formula, symmetry, theory, remark, excess enthalpy over a mechanical mixture of I4/mcm NaInTe2 and I4/mcm LiInTe2 [meV per atom]
In2 Li1 Na1 Te4, I422, DFT-PBE, doubtful: it includes the strain energy of another functional's geometry, 2.600